First-principles data

hexagonal Ti5Si3 in P6_3/mcm, aluminum diffusion via vacancies, on the Ti sublattice, in a pair with one Ti vacancy | optB86b-vdW on r2SCAN geometries (remark: not checked against measurements; activation energies built on it missed their lab check) | migration energy along [001] 2.55 eV | upper-bound activation energy for migration in three dimensions 2.90 eV | E_saddle,max (solute hops) − E_min (solute–vacancy pair) 1.86 eV
Pb-doped polar orthorhombic HfO2 (Pca2₁) with Pb on 6.25% of cation sites and charge-compensating vacancies on 3.12% of O sites, fully relaxed at zero stress, one Hf30Pb2O62 special quasirandom structure, uniform switching path that exchanges the polar and spacer layers | r2SCAN+rVV10 | transition-state volume per cation 33.77 Å^3 | theoretical band gap E_g (at the transition state) 3.6 eV